{"formula": "gaseous Ru(PF3)4", "xc": "PBE0-D3(BJ)", "shortest center-to-ligand Ru-P distance [Å]": 2.179, "longest Ru-P bond length, centre to ligand [Å]": 2.231, "IAO atomic charge at the Ru centre [e]": -0.40, "QTAIM atomic charge q(Ru) at the central atom [e]": -0.05}